[PBEsol] ordered Ba0.5Sr0.5HfSe6, sheet (remark: doubtful: the cell and its end members may not have kept one structure): energy of mixing from SrHfSe6 and BaHfSe6 as such sheets = 5.460 meV/atom